The (001) surface of ZrMoSi (Pnma) (16.3 Å film) was studied in optB88-vdW, where its electron work function equals 4.35 eV.
Within PBEsol, a (100) thin film of Bi2AuSr (about 7 Å thick (on the ordered crystal's own axes), with Ca for the outermost Sr) is found to have an electron work function of 3.76 eV.
Within HSEsol, the (110) facet of Ti4CN3 (P2/c, #13) (7.6 Å film) is found to have an electron work function of 2.71 eV.
Within HISS, the (10-11) facet of Cu3Si2 (R-3m, #166) (6.9 Å film) is found to have an electron work function of 4.41 eV.
The (111) facet of Al2Ti6C (Fm-3m, #225) (18.9 Å film) was studied in LDA (remark: doubtful), where its electron work function equals 4.45 eV.
Within r²SCAN, the (10-10) facet of Ir2LaMgGe2 (P-3m1, #164) (3.7 Å film) is found to have an electron work function of 4.63 eV.
Within SG4, the (10-11) facet of InPd6La2 (P-3m1, #164) (7.7 Å film) is found to have an electron work function of 2.82 eV.
Within HSE06, the (110) surface of HfRuCoAl (F-43m) (6.5 Å film) is found to have an electron work function of 4.10 eV.
The (10-10) surface of YPt2Al (P63/mmc) (11.2 Å film) was studied in PBEsol, where its electron work function equals 3.75 eV.
Within r²SCAN, the (100) facet of GaAu5Sr (I-4m2, #119) (10.7 Å film) is found to have an electron work function of 4.62 eV.
The (110) facet of MoSrF6 (I4/m, #87) (4.3 Å film) was studied in PBEsol, where its electron work function equals 4.26 eV.
Within BLYP, the (101) facet of La4Ca3 (I4/mmm, #139) (7.4 Å film) is found to have an electron work function of 1.38 eV.